Calculated properties

Task: estimate the LDA result for a Zn₂AgPd₆(010) slab [Fmmm] (10.9 Å film).
Answer: work function φ 5.31 eV

Task: estimate the r2SCAN result for a Sn₄Al(001) slab [Ccce] (13.2 Å film).
Answer: work function φ 4.34 eV

Task: estimate the optPBE-vdW result for a (110)-cut slab of Al₄Mn (about 9 Å thick ({210} on the underlying cubic axes), with In for the outermost Al).
Answer: work function φ 4.51 eV

Q: What does HISS give for a Sn₂PdMg₂(001) slab [I4₁/amd] (4.9 Å film) (remark: doubtful)?
A: The work function φ is 4.05 eV.

Task: estimate the PBEsol result for a TaY₄N₅(110) slab [I4] (5.3 Å film).
Answer: work function φ 2.48 eV

Q: What does HSE06 give for a RhFe₄Zr₅(101) slab [P4/mmm] (12.4 Å film) (remark: doubtful)?
A: The work function φ is 3.78 eV.

Q: What does PBEsol give for the (010) surface of WInO4 [Cmmm] (14.1 Å film)?
A: The work function φ is 4.54 eV.

Q: What does LDA give for a (110)-cut slab of NbTi (about 10 Å thick)?
A: The work function φ is 4.46 eV.

Task: estimate the r2SCAN result for a Mn₂NbHf(110) slab [P4/mmm] (4.3 Å film) (remark: doubtful).
Answer: work function φ 4.34 eV

Task: estimate the r2SCAN+SOC result for a SnPd₂Se₃(0001) slab [P3̄m1] (15.0 Å film).
Answer: work function φ 4.75 eV

Task: estimate the optB88-vdW result for the (110) surface of Sr3CaZn2 [P4/mmm] (10.9 Å film).
Answer: work function φ 1.47 eV

Task: estimate the r2SCAN+rVV10 result for a C14 Laves phase Cr₂Ti(101̄0) slab (12.5 Å film).
Answer: work function φ 4.10 eV

Q: What does HSE06 give for the (10-10) surface of MgIr2Sn2 [P-3m1] (11.6 Å film)?
A: The work function φ is 4.61 eV.

Q: What does HSE06 give for a (101̄0)-cut slab of BiAu (about 12 Å thick, with Pb for the outermost Bi)?
A: The work function φ is 3.83 eV.

Task: estimate the LDA result for a Mo₂VB₂(101) slab [P4/mbm] (8.2 Å film).
Answer: work function φ 4.37 eV

Q: What does PBEsol give for a Zn₂AgPd(110) slab [P4/mmm] (8.0 Å film)?
A: The work function φ is 4.56 eV.